Calculated properties

Ag2LiSO4F [P-42m] was studied in BLYP, where its mean electron effective mass equals 0.47 electron masses. P2S3 [Pnma] was studied in r²SCAN+D3(BJ), where its mean electron effective mass equals 0.41 electron masses.